| Crystal | Space group | Case | Theory | Result |
|---|---|---|---|---|
| B2 RuAl | Pm-3m | (110) surface | RPA, on RPBE's structures | adsorption energy of CO in the random phase approximation -1.82 eV |
| monoclinic Gd4N2Se3 | C2/m | - | r2SCAN meta-GGA | mass per unit volume 6.99 g/cm3; E_compound − E_competing phases -30 meV/atom; cohesive energy Ec 5.74 eV per atom |
| orthorhombic SmNiZn2 (010) | Cmcm | non-spin-polarized | r2SCAN meta-GGA | vacuum work function 2.79 eV |
| NiGa2O4 | Imma | (121) surface | r²SCAN+U | surface formation energy 1.68 J/m2 |
| Zr5Sn3Si | P63/mcm | (11-22) surface | r2SCAN meta-GGA | vacuum work function 3.99 eV |
| monoclinic Cu2Ga2Se3S | C2 | - | r²SCAN+rVV10 | atomic volume 20.7 A^3/atom |
| orthorhombic Cu2SnTe2Se | Imm2 | - | r2SCAN meta-GGA | DFT-r2SCAN OOH adsorption energy 3.84 eV; E_ads(O) − E_ads(OOH) (r²SCAN) -2.28 eV |
| cubic hafnium oxysulfide (HfOS) | P213 | - | r²SCAN+D4 | elastic shear modulus 66 GPa; Young modulus 173 GPa |
| monoclinic Sr8YMn15Sb16 | Cm | - | r²SCAN+rVV10 | ΔEf -0.67 eV per atom |
| Ba3SrTa2O9 | P63/mmc | (0001) surface | r2SCAN meta-GGA | surface formation energy 0.91 J/m2 |
| Er5Ru19P12 | P-62m | - | r2SCAN meta-GGA | elastic shear modulus 94 GPa; Young modulus 247 GPa |
| Ca11Pb(O2)6F12 | P1 | - | r2SCAN meta-GGA | calculated band gap 3.96 eV |